Calculated properties

Within DFT (PBE), a (110)-oriented surface of PdCo$_{2}$Mn (P4mm, tetragonal) (thickness t = 3.9 Å) is found to have a density of states within about 0.2 eV of the Fermi level of 1.183 states/eV per atom, a spin polarisation near the Fermi level of -65.12 % and a largest spin moment on one atom of 3.742 μB.

Neutral V$_\text{Te}$ in a sheet of WSeTe (supercell of 36 atoms) was studied in DFT (PBE), where its computed widest gap near the Fermi level equals 1.091 eV and its computed gap between filled and empty levels equals 1.091 eV.